DFT results

baddeleyite-type HfO$_2$, Rh atom occupying a Hf lattice site (RhHf), charge +2, spin 3/2, about C1 symmetry, nucleus: Hf with 7 O at 2.02 to 2.27 Å, 3.88 Å from the atom with the most spin by HSE06 (remark: hardly checked against measurements for such a metal; a lower, rearranged state exists; the isotropic part lacks core polarization) → A$_{iso}$(¹⁷⁷Hf) -5.73 MHz, ¹⁷⁷Hf dipolar HFC A$_{dip}$ (A∥ = A$_{iso}$ + 2A_dip) -0.19 MHz